DFT results

We ran harmonic transition-state theory on r2SCAN+rVV10//rev-vdW-DF2 on the surface dissociation step SiI3* + * → SiI2* + I* on Co/Si-terminated CoSi2(110) (remark: the same calculation in rev-vdW-DF2 missed its lab check on barriers; no saddle, as the path falls straight to the products) and found that its log10 k_fwd (s⁻¹) at 200 °C is 12.5, its log10 k_fwd (s⁻¹) at 300 °C is 12.5 and its log10 k_fwd (s⁻¹) at 400 °C is 12.5. When Ta(CH3O)3N* + CH3O* formation from Ta(CH3O)4N* on the (10-11) plane of ε-TaN with a terminating N layer is calculated with harmonic transition-state theory on RPBE//rev-vdW-DF2, the log10 k_fwd (s⁻¹) at 200 °C is 9.3, the log10 k_fwd (s⁻¹) at 300 °C is 10.1, the log10 k_fwd (s⁻¹) at 400 °C is 10.6 and the log10 kb (s⁻¹ per site, unit coverages) at 300 °C is -0.7.